Computed values

ZnCdSi$_2$P$_4$ (space group I$\bar{4}$) by r2SCAN => electron effective mass 0.42 m_e
potassium lanthanum tin oxide KLaSn$_2$O$_6$ (space group Imm2) by r2SCAN => electron effective mass 0.38 m_e
MgNa$_2$C$_2$O$_6$ (space group R$\bar{3}$m) by r2SCAN => electron effective mass 0.88 m_e
Au$_2$CaSiSTe$_3$ (space group Cm) by r2SCAN => electron effective mass 0.14 m_e
La3Tl3S3TeSe2 (space group Cm) by TASK => electron effective mass 1.08 m_e
ScGe$_2$SbSe$_5$ (space group Cm) by PBEsol => electron effective mass 0.14 m_e
In$_2$Mg$_2$Ag$_2$TeSe$_5$ (space group P1) by mBEEF => electron effective mass 0.15 m_e
Ga$_2$Mg$_2$Se$_3$Te$_2$ (space group P$\bar{3}$m1) by r2SCAN+D3(BJ) => electron effective mass 0.28 m_e
thallium lithium iridium chloride Tl$_2$LiIrCl$_6$ (space group I4/m) by r2SCAN (remark: doubtful) => electron effective mass 0.87 m_e
Zn$_3$Ca$_3$S$_5$Se (space group P3m1) by AK13 => electron effective mass 0.44 m_e
cesium lead gallium chloride CsPbGaCl$_6$ (space group P312) by TASK (remark: doubtful) => electron effective mass 2.91 m_e
InLiNa$_2$Br$_2$Cl$_4$ (space group P1) by r2SCAN+D3(BJ)-ATM => electron effective mass 0.81 m_e
Ti$_2$ZrS$_5$Se (space group Cm) by r2SCAN+rVV10 (remark: doubtful: the gap is so narrow that the bands may be inverted) => electron effective mass 0.65 m_e
RbCsH$_2$S$_2$ (space group Pm) by PBEsol => electron effective mass 0.38 m_e
CdZn$_2$MgTeSSe$_2$ (space group Pm) by PBEsol => electron effective mass 0.11 m_e
Zn3HgBeS5 (space group R3m, No. 160) by SG4 => electron effective mass 0.19 m_e
indium gallium aluminum arsenide In$_4$GaAlAs$_6$ (space group P3m1) by r2SCAN (remark: doubtful: the gap is so narrow that the bands may be inverted) => electron effective mass 0.03 m_e
beryllium cadmium tin arsenide BeCdSn$_2$As$_4$ (space group I$\bar{4}$) by r2SCAN => electron effective mass 0.05 m_e
barium strontium zinc arsenide BaSrZnAs$_2$ (space group Cmc2$_1$) by PBEsol => electron effective mass 0.12 m_e
GaAsSiSe (space group P3m1) by rev-vdW-DF2 (remark: doubtful) => electron effective mass 0.24 m_e
strontium magnesium telluride SrMgTe$_2$ (space group R$\bar{3}$m) by HSE06 => electron effective mass 0.32 m_e
magnesium copper nitride MgCuN (space group P4$_2$/mmc) by r2SCAN (remark: doubtful: the gap is so narrow that the bands may be inverted) => electron effective mass 0.10 m_e
yttrium niobate (space group P2/c) by HSEsol+SOC => electron effective mass 1.69 m_e
cesium sodium mercury sulfide CsNaHgS$_2$ (space group I$\bar{4}$m2) by r2SCAN => electron effective mass 0.24 m_e